DFT results

- Ge2Si5(100) surface (space group #12), H-passivated thin film, t = 15.7 Å: DFT-LDA ionization potential (IP) 4.71 eV
- Rh4VMg3 (space group #123), neutral magnesium vacancy defect (8-fold site), supercell of 32 atoms: r²SCAN+D3(BJ)-ATM electronic density of states near the Fermi level (within about 0.4 eV) 0.736 states/eV per atom, degree of spin polarisation around EF 23.70 %, net spin magnetisation per cell 2.208 Bohr magnetons, largest on-site spin moment 0.621 Bohr magnetons
- Ir3Mn (space group #194): DFT-LDA (remark: not the ground state) electronic density of states near the Fermi level (within about 0.4 eV) 1.105 states/eV per atom, degree of spin polarisation around EF 40.73 %, largest on-site spin moment 1.965 Bohr magnetons
- PtMo3Se3STe4 (space group #8): PET-MAD-S 1.6 (machine-learned potential) formation energy from the elements -0.50 eV/atom
- NiAs-type CoSb, antimony-site gallium, 1 in every 16 substituted: r²SCAN+SOC (remark: doubtful: it includes the strain energy of another functional's geometry) substitution energy E_sub 0.31 eV
- InGaAsSb (space group P1), neutral As-on-Ga antisite (next to 3 As and 1 Sb), 32-atom cell, from the pure elements: HSE06 hybrid DFT (remark: doubtful: it includes the strain energy of another functional's geometry) defect formation energy 1.68 eV
- Rh3BaGe2 (space group #191), germanium-site aluminum, 1 in every 12 substituted: r²SCAN+SOC electronic density of states near the Fermi level (within about 0.4 eV) 0.363 states/eV per atom
- Sc3SiTe2 (space group #12), silicon-site tin, 1 in every 6 substituted: HSE12s electronic density of states near the Fermi level (within about 0.4 eV) 0.326 states/eV per atom
- CoCl3, neutral chlorine vacancy defect in a sheet, supercell of 32 atoms: N12-SX (remark: doubtful: the run may have ended in a false, metastable or unconverged electronic or spin state) calculated maximum bandgap in the neighbourhood of the Fermi energy 2.851 eV, calculated energy gap between occupied and unoccupied states 2.851 eV, largest on-site spin moment 1.304 Bohr magnetons
- LuSb2O4Cl (space group #123), oxygen-site phosphorus, 1 in every 16 substituted: HISS net spin magnetisation per cell 1 Bohr magnetons, largest on-site spin moment 0.506 Bohr magnetons
- In2La4O (space group #139): HSE03 calculated bandgap energy 0.00 eV
- Ti3SiO(110) surface (space group #63), thickness t = 9.0 Å: DFT (PBEsol) calculated bandgap energy 0.00 eV
- Al3Pt2 (space group #164), platinum-site bismuth, 1 in every 12 substituted: HISS+SOC electronic density of states near the Fermi level (within about 0.4 eV) 0.175 states/eV per atom
- Mo2W2V7 (space group #12): r2SCAN meta-GGA shortest interatomic distance d_min 2.573 Å
- Si4CSnGe2 (space group #8): r2SCAN meta-GGA volume 19.5 Å³ per atom
- BaNb4O6 (space group P4/mmm): r²SCAN+rVV10 electronic density of states near the Fermi level (within about 0.4 eV) 0.231 states/eV per atom
- MoHfN2 (space group #187), neutral antisite nitrogen on the molybdenum sublattice, supercell of 32 atoms: r2SCAN meta-GGA avg. 1NN radial relaxation around the defect (+ outward, − inward) 0.257 Å, maximum host-atom displacement 0.866 Å
- TiTa2Si2 (space group P4/mbm): DFT (PBEsol) formation energy from the elements -0.74 eV/atom
- Ca2ZnCu11Ge4 (space group I4/mmm): N12 (remark: doubtful: it includes the strain energy of another functional's geometry) energy of mixing ΔE_mix (reference states: CaCu6Ge2 and CaZn6Ge2, both in space group P4/mmm) -26.45 meV per atom
- ordered Hf0.75Ti0.25S1.25Se0.75 (space group #8): rVV10 formation energy from the elements -1.47 eV/atom
- Ni5Fe4(010) surface (space group #71), thickness t = 8.8 Å: r2SCAN meta-GGA (remark: doubtful: a label or description may not fit the structure that was computed) vacuum work function 4.12 eV
- Nb2PdSe6 (space group #12), selenium-site antimony (site 2 of 3), 1 in every 30 substituted: v2-sregTM electronic density of states near the Fermi level (within about 0.4 eV) 0.266 states/eV per atom
- wurtzite GaAs (space group P63mc), Te substituting for Ga, 1 in 18: DFT (PBEsol) calculated energy gap between occupied and unoccupied states 0.000 eV
- Au3Pt, thin (110)-oriented layer, ~8 Å slab cut parallel to {100} of the cubic parent structure, with Ag occupying the outermost Au sites: DFT (PBEsol) electronic density of states near the Fermi level (within about 0.2 eV) 0.419 states/eV per atom